Computed values

## monoclinic HfVO4 [P2/c], neutral oxygen vacancy (4-fold site), 24-atom cell
r2SCAN+D3(BJ) results
net spin moment of the cell: 4.008 μB
largest spin moment on one atom: 1.080 μB

## trigonal Hf3SnS4Se4 [P3m1], bromine substitutional on sulfur (site 2 of 4), 1 in 12
OFR2 results
remark: doubtful: the moment doesn't fit the electron count, so bands are partly filled on this k-mesh
net spin moment of the cell: 0.535 μB
largest spin moment on one atom: 0.098 μB

## monoclinic K2YScTe4 [P2/m], neutral yttrium vacancy, 32-atom cell
hybrid DFT (HSE06) results
remark: doubtful
net spin moment of the cell: 3 μB

## 15R-SiC, platinum substitutional on silicon (site 4 of 5), 1 in 35
r2SCAN+D3(BJ)-ATM results
net spin moment of the cell: 2 μB
largest spin moment on one atom: 0.436 μB

## rhombohedral Cs2TlTiCl6 [R-3], selenium substitutional on chlorine, 1 in 18
DFT (PBEsol) results
net spin moment of the cell: 2 μB
largest spin moment on one atom: 0.767 μB

## orthorhombic LaYO3 [Pnma], arsenic substitutional on oxygen (4-fold site), 1 in 24
r2SCAN+D3(BJ)-ATM results
net spin moment of the cell: 1 μB
largest spin moment on one atom: 0.474 μB

## monoclinic Ba2LaNbO6 [C2/m], nickel substitutional on niobium, 1 in 4
DFT (r2SCAN) results
net spin moment of the cell: 1 μB
largest spin moment on one atom: 0.299 μB

## CaCoOS [Cmc21], neutral H interstitial, 32-atom cell
BEEF-vdW results
net spin moment of the cell: 0.917 μB
largest spin moment on one atom: 2.156 μB

## tetragonal TaMnPt2 [P4/mmm], hafnium substitutional on tantalum, 1 in 8
DFT (r2SCAN) results
net spin moment of the cell: 16.75 μB
largest spin moment on one atom: 3.205 μB

## gamma-TeO2 [P212121], P substituting for O (next to 1 Te), 6.25% P
DFT (r2SCAN) results
net spin moment of the cell: 1 μB
largest spin moment on one atom: 0.529 μB

## rock-salt MnN [Fm-3m], bismuth substitutional on manganese, 1 in 16
SCAN+rVV10 results
remark: not the ground state; doubtful
net spin moment of the cell: 56.77 μB

## orthorhombic Mo2VReTe8 [Imm2], neutral tellurium vacancy (site 4 of 4), 24-atom cell
r2SCAN+rVV10 results
remark: doubtful: the moment doesn't fit the electron count, so bands are partly filled on this k-mesh
net spin moment of the cell: 1.5 μB
largest spin moment on one atom: 1.712 μB

## β-CuB4O7, silicon substitutional on boron (site 2 of 2), 1 in 16
r2SCAN+D3(BJ)-ATM results
net spin moment of the cell: 3 μB
largest spin moment on one atom: 0.600 μB

## powellite (CaMoO4), chromium substitutional on calcium, 1 in 4
PBEsol+SOC results
net spin moment of the cell: 3.999 μB
largest spin moment on one atom: 3.546 μB
largest orbital moment on one atom, in size: 0.044 μB

## orthorhombic Mg2PN3 [Cmc2_1], selenium substitutional on nitrogen (next to 2 P), 1 in 18
WC results
net spin moment of the cell: 1 μB
largest spin moment on one atom: 0.225 μB

## cubic Mg2Si [Fm-3m], zirconium substitutional on magnesium, 2.5% Zr
r2SCAN+D3(BJ) results
remark: doubtful: the moment doesn't fit the electron count, so bands are partly filled on this k-mesh
net spin moment of the cell: 1.174 μB
largest spin moment on one atom: 0.365 μB

## Sr2SnO4 [P42/ncm], Mo substituting for Sn, 1 in 4
DFT-LDA results
net spin moment of the cell: 2 μB

## wurtz-kesterite Ag2FeSiS4, neutral sulfur vacancy (site 3 of 4), 32-atom cell
hybrid DFT (HSE06) results
net spin moment of the cell: 16 μB
largest spin moment on one atom: 3.483 μB

## 4H-Ge [P63/mmc], Ir substituting for Ge (site 2 of 2), 1 in 32
DFT (r2SCAN) results
remark: doubtful
net spin moment of the cell: 0.222 μB
largest spin moment on one atom: 0.045 μB

## trigonal Hf2SnS3Se3 [P3m1], aluminum substitutional on tin, 1 in 4
rVV10 results
remark: doubtful
net spin moment of the cell: 0.409 μB
largest spin moment on one atom: 0.024 μB

## rhombohedral ThOI2 [R3m], neutral iodine vacancy (site 2 of 2), 28-atom cell
r2SCAN+D3(BJ) results
remark: doubtful
net spin moment of the cell: 0.251 μB
largest spin moment on one atom: 0.020 μB

## Cs2SbSnH [P-1], Ti substituting for Sb, 1 in 6
DFT (PBEsol) results
remark: doubtful
net spin moment of the cell: 3 μB
largest spin moment on one atom: 1.927 μB

## orthorhombic ordered Mg0.25Zn0.75O [Pmc2_1], nitrogen substitutional on oxygen (site 1 of 4), 6.25% N
BLYP results
net spin moment of the cell: 1 μB
largest spin moment on one atom: 0.624 μB

## orthorhombic BaNiO2 [Cmcm], iridium substitutional on nickel, 1 in 8
rMS-RPBEl results
net spin moment of the cell: 1.002 μB
largest spin moment on one atom: 0.416 μB